## C6H6N4Ni [No. 60]
r2SCAN+rVV10 results
centre-to-centre layer separation in the crystal: 5.13 Å
nearest atom-pair distance across the interlayer gap: 2.18 Å

## K2Cu(C2O4)2·4H2O [No. 14]
r2SCAN+rVV10 results
centre-to-centre layer separation in the crystal: 7.29 Å
nearest atom-pair distance across the interlayer gap: 1.77 Å

## GaSe2 [No. 2]
r2SCAN+rVV10 results
centre-to-centre layer separation in the crystal: 5.14 Å
nearest atom-pair distance across the interlayer gap: 3.46 Å

## SnSbTe3 [No. 11]
r2SCAN+rVV10 results
centre-to-centre layer separation in the crystal: 10.39 Å
nearest atom-pair distance across the interlayer gap: 3.86 Å

## Li2B2O4(OH)4 [No. 14]
r2SCAN+rVV10 results
centre-to-centre layer separation in the crystal: 6.87 Å
nearest atom-pair distance across the interlayer gap: 1.74 Å

## NbNi2S3 [P21/m]
r2SCAN+rVV10 results
centre-to-centre layer separation in the crystal: 5.71 Å
nearest atom-pair distance across the interlayer gap: 3.48 Å

## SrCa2Ni [No. 63]
r2SCAN+rVV10 results
centre-to-centre layer separation in the crystal: 6.59 Å
nearest atom-pair distance across the interlayer gap: 4.07 Å

## Ba4RhAu [No. 15]
r2SCAN+rVV10 results
centre-to-centre layer separation in the crystal: 8.89 Å
nearest atom-pair distance across the interlayer gap: 4.42 Å